Simulation summary

| crystal | space group | case | theory | remark | result |
|---|---|---|---|---|---|
| bixbyite In2O3 | - | substitutional arsenic on the oxygen site | DFT-r2SCAN | - | arsenic Bader net charge at a total defect charge of +7 2.79 e |
| ordered Ga0.75Al0.25P | P-43m | interstitial arsenic atom, chemically ordered alloy | DFT-r2SCAN | the guest may have taken a host atom's site | arsenic Bader net charge at a total defect charge of +1 -0.81 e |